Computed values

| crystal | symmetry | functional | remark | formation energy referenced to the P3m1 phases of Ba3Pb2Nb4O15 and Sr3Pb2Nb4O15 [meV atom⁻¹] |
|---|---|---|---|---|
| BaSr2Pb2Nb4O15 | P3m1, trigonal | DFT-HSE06 | doubtful: the cell and its end members may not have kept one structure | -4.350 |